[PBEsol at r2SCAN's lattice] bixbyite In2O3 [Ia-3], N on O's site next to a vacancy of O, charge +1, C1 symmetry: average distance between the defect N atom and 3 neighboring In atoms = 2.126 angstrom